orthorhombic CuPd14Ni (space group Amm2) / r²SCAN / magnetic moment per atom: 0.38 Bohr magnetons per atom
tetragonal PtCo2Zr2 (space group P4/mbm) / r²SCAN / magnetic moment per atom: 0.28 Bohr magnetons per atom
CaMg14CoO16 (space group P4/mmm) / r2SCAN+U / magnetic moment per atom: 0.00 Bohr magnetons per atom
orthorhombic Co3Rb2Se4 (space group Fmmm) / r2SCAN+rVV10 / magnetic moment per atom: 0.00 Bohr magnetons per atom
orthorhombic Co4ZrHf2Si4 (space group Immm) / r²SCAN / magnetic moment per atom: 0.18 Bohr magnetons per atom
triclinic Cu2SrKCl6 (space group P-1) / r2SCAN+U+rVV10 / magnetic moment per atom: 0.10 Bohr magnetons per atom
rhombohedral MnMgCl4 (space group R-3m) / r2SCAN+U+rVV10 / magnetic moment per atom: 0.83 Bohr magnetons per atom
NbVMn2 (space group P4/mmm) / r²SCAN / magnetic moment per atom: 0.35 Bohr magnetons per atom
trigonal MoAgCsCl6 (space group P312) / r2SCAN+U+rVV10 / magnetic moment per atom: 0.22 Bohr magnetons per atom
cubic In4Mn (space group Im-3m) / r²SCAN / magnetic moment per atom: 0.00 Bohr magnetons per atom
Ba2Gd(CO3)2F3 (space group Pbcn) / r²SCAN / magnetic moment per atom: 0.50 Bohr magnetons per atom
orthorhombic VTi3C3 (space group Cmcm) / r²SCAN / magnetic moment per atom: 0.00 Bohr magnetons per atom